Calculated properties

At the DFT-HSE06 level, MnInAsSe [R3m] shows a calculated least direct gap of 1.41 eV.